Simulation summary

When AuGeBi (P3m1) is calculated with PET-OMat-S (machine-learned potential) (remark: doubtful: it relaxed to a cell whose proportions differ from the given one's by over 8%), the G$_{Hill}$ is 7.12 GPa, the Hill Young's modulus E$_H$ is 20.30 GPa, the single-crystal elastic constant C11 is 75.25 GPa, the single-crystal elastic constant C12 is 61.37 GPa, the single-crystal elastic constant C13 is 28.87 GPa and the single-crystal elastic constant C33 is 49.27 GPa. We ran PET-OMat-S (machine-learned potential) on VB$_3$ (C2/m) and found that its formation enthalpy is -0.48 eV/atom. When Cu$_5$Sn (R32) is calculated with DFT-HSE06, the wavenumber of the lowest-lying optical phonon at the Brillouin zone centre (negative if imaginary) is 83.74 cm-1. We ran PBEsol+D3 on HgCd$_2$SSe$_2$ (P3m1) (remark: doubtful: the gap is so narrow that the bands may be crossed or inverted) and found that its theoretical band-gap energy is 0.08 eV.